DFT results

DFT (PBE) predicts that orthorhombic GaLi7Pt2 in Imma has a D_calc of 5.57 g/cm3, an energy above the convex hull of competing phases of 27 meV/atom, a cohesive energy (E_coh) of 2.92 eV atom⁻¹ and a density of states at the Fermi level of 0.31 per eV per atom. r²SCAN+U+rVV10 predicts that monoclinic Ag4Cl12Mn2Na in P2/m has a D_calc of 3.60 g/cm3, an energy above the convex hull of competing phases of 41 meV/atom and a density of states at the Fermi level of 0.38 per eV per atom. r2SCAN meta-GGA gives defect chalcopyrite Al2Te4Zn a D_calc of 4.81 g/cm3, an energy above the convex hull of competing phases of -15 meV/atom and a cohesive energy (E_coh) of 3.11 eV atom⁻¹. Measurements on it find a density of 4.95 g/cm³ (defect chalcopyrite (uncertain)). r2SCAN meta-GGA predicts that monoclinic BGaO4Pb in P21/m has a D_calc of 6.85 g/cm3, an energy above the convex hull of competing phases of 119 meV/atom and a cohesive energy (E_coh) of 5.29 eV atom⁻¹.